Computed values

Within r2SCAN, the (11-20) surface of CsLuS2 (R-3m) (7.9 Å film) is found to have an electron affinity of 1.5 eV.